Computed values

InGaAl2BAs5 (space group No. 8)
functional: r2SCAN meta-GGA
hole eff. mass (directional harmonic avg.): 0.345 m₀

Cu4In2Al2S6TeSe (space group P1), at 2 GPa
functional: r2SCAN meta-GGA
volume: 20.6 Å3/atom

CoIn2Ni2 (space group No. 107)
functional: HSE06 hybrid DFT
density of states within about 0.2 eV of the Fermi energy: 0.331 states/eV per atom
near-EF spin polarization: -11.22 %
highest spin moment of any atom: 1.830 μB

TiFePd2 (space group No. 139)
functional: DFT-LDA
density of states within about 0.2 eV of the Fermi energy: 0.727 states/eV per atom
Fermi-surface average of vF: 3.457 10⁵ m/s
near-EF spin polarization: -48.52 %
highest spin moment of any atom: 2.310 μB

PdFe5B2 (space group No. 71)
functional: DFT (PBEsol)
speed of sound (longitudinal, polycrystalline): 6.293 km s⁻¹
polycrystalline shear wave velocity: 3.163 km s⁻¹
θD from elastic constants: 486.5 K

Nb3Sb (space group No. 223), +1% uniaxial strain along [001]
functional: r2SCAN meta-GGA
crystallographic density Dx: 8.998 g/cc
mean nearest-neighbour distance: 2.716 Å
shortest Sb–neighbor distance in the first coordination shell: 2.945 Å
distance from Sb to its farthest first-shell neighbor: 2.971 Å
mean transverse strain ε_trans: -0.230 %
experiment: unstrained Nb3Sb (β-W, Pm-3n): density 9.126 g/cm³

Pb4SnS4Te (space group No. 107), -0.5% uniaxial strain along [100]
functional: PET-OMAD-S (machine-learned potential)
volume: 27.6 Å3/atom

BaZn2O3 (space group No. 71)
functional: DFT-LDA
electron effective mass m*: 0.31 m₀

ordered Sn0.45Ge0.15Si0.4 (space group No. 5), +2% uniaxial strain along [001], other dimensions held
functional: HSE06 hybrid DFT
calculated minimum direct band gap: 0.358 eV

La2GeCl2 (space group No. 166), +0.8% biaxial strain in the (0001) plane
functional: r2SCAN+D3(BJ)
electron effective mass m*: 0.44 m₀

GaNbF8 (space group No. 38), on the lattice of InNbF8
functional: G0W0+BSE
exciton binding energy (lowest direct state): 1.559 eV
first bright exciton energy EX: 6.278 eV
onset energy of strong light absorption (abs. coeff. 10/μm): 6.217 eV
power reflection coefficient at 589 nm: 5.058 %
refractive index at 589 nm: 1.580

ordered ScTe0.5S0.5 (space group No. 160), -1% biaxial strain in the (10-10) plane
functional: DFT (PBEsol)
strain energy: 2.431 meV per atom
average of the two in-plane principal stresses (tension taken as positive): -1.852 GPa